Simulation summary

We ran r²SCAN+rVV10 on ZnHfN2 (P63mc) and found that its magnetic moment per atom is 0.00 μB/atom.

We ran DFT-r2SCAN on Li2TeO4 (Cmmm) and found that its magnetic moment per atom is 0.00 μB/atom.

We ran DFT-r2SCAN on CaSb2 (P21/m) and found that its magnetic moment per atom is 0.00 μB/atom.

We ran r²SCAN+rVV10 on Ba2PI (R-3m) and found that its magnetic moment per atom is 0.00 μB/atom.

When SrCuSn3 (I4mm) is calculated with DFT-r2SCAN, the magnetic moment per atom is 0.00 μB/atom.

We ran r²SCAN+rVV10 on AlB2-type HfB2 (P6/mmm) and found that its magnetic moment per atom is 0.00 μB/atom.

When 1T-NbTe2 (P-3m1) is calculated with vdW-DF3-opt2, the magnetic moment per atom is 0.00 μB/atom.

We ran rev-vdW-DF2 on InCl (Cmcm) and found that its magnetic moment per atom is 0.00 μB/atom.

We ran DFT-r2SCAN on InBAs2 (I-42d) and found that its magnetic moment per atom is 0.00 μB/atom.

We ran DFT-r2SCAN on Ac4Rh3 (I-43d) and found that its magnetic moment per atom is 0.00 μB/atom.

When ZnSnS2 (Pnma) is calculated with DFT-r2SCAN, the magnetic moment per atom is 0.00 μB/atom.

When InGeSbSe4 (R3m) is calculated with r²SCAN+rVV10, the magnetic moment per atom is 0.00 μB/atom.

When YB3O6 (C2) is calculated with DFT-r2SCAN, the magnetic moment per atom is 0.00 μB/atom.

We ran DFT-r2SCAN on CaMo2Al20 (Fd-3m) and found that its magnetic moment per atom is 0.00 μB/atom.

We ran DFT-r2SCAN on La3Ni2Ge3 (R-3m) (remark: the magnetic order is undecided) and found that its magnetic moment per atom is 0.03 μB/atom.

When PtGeO4 (P2/m) is calculated with DFT-r2SCAN, the magnetic moment per atom is 0.00 μB/atom.